Calculations on BeCu2TiSe4 (I-42m, #121) with PET-OMAD-S (machine-learned potential) yield a formation energy of -0.57 eV/atom.
With RPA@r2SCAN, we obtain for AgAuB2S4 (I-4, #82) a formation energy of -0.32 eV/atom.
With HSE06, we obtain for Sn2Si2SbPAs2 (C2) (remark: doubtful: it includes the strain energy of another functional's geometry) a formation energy of 0.14 eV/atom.
Calculations on ScAuGa (P-6m2) with AM05 yield a formation energy of -0.76 eV/atom.
Calculations on Pt3Ni3Zn2 (Pmmm, #47) with r2SCAN yield a formation energy of -0.30 eV/atom.
With BLYP, we obtain for LaRu2Ge (Cmcm, #63) (remark: doubtful: it includes the strain energy of another functional's geometry) a formation energy of -0.40 eV/atom.
Calculations on Al5Ga3Sb4As4 (Cm) with r2SCAN+D4 yield a formation energy of -0.17 eV/atom.
Calculations on PbZn7O8 (P3m1, #156) with MACE-MPA-0 (machine-learned potential) yield a formation energy of -1.46 eV/atom.
Calculations on LiScPdGe (P4_222, #93) with PBEsol yield a formation energy of -0.50 eV/atom.
Calculations on Mg5Y (P4/mmm, #123) with r2SCAN yield a formation energy of -0.05 eV/atom.
Calculations on PbHgTe2 (C2/m, #12) with PBEsol yield a formation energy of -0.18 eV/atom.
Calculations on ZrGe2 (zirconium digermanide) (P6_222, #180) with PBEsol yield a formation energy of -0.62 eV/atom.
Calculations on CoIrAgAl3 (I4/mmm, #139) with LDA (remark: doubtful: it includes the strain energy of another functional's geometry) yield a formation energy of -0.56 eV/atom.
Calculations on Sc4Te3S4 (C2/m) with PBEsol yield a formation energy of -1.55 eV/atom.
Calculations on LaNiAl (C2/m, #12) with OFR2 (remark: doubtful: it includes the strain energy of another functional's geometry) yield a formation energy of -0.55 eV/atom.
With r2SCAN+D3(BJ), we obtain for CuAlSe2 (copper aluminium diselenide) (R3m, #160) (remark: doubtful: it includes the strain energy of another functional's geometry) a formation energy of -0.63 eV/atom.